compound & symmetry & system & method & remark & highest-frequency Γ mode without LO–TO splitting [cm⁻¹] \\
\hline
Ge2TaV2W & P4mm & - & DFT (r2SCAN) & without LO-TO splitting & 333 \\
Pb2FeWO6 & Fm-3m & on the lattice of Ba2FeWO6 & DFT (PBEsol) & without LO-TO splitting & 739 \\
Al3Ga2P3Sb2 & R3m & - & DFT (PBEsol) & without LO-TO splitting & 429 \\
Hg5Se7Zn2 & I-4m2 & - & DFT (PBEsol) & without LO-TO splitting & 203 \\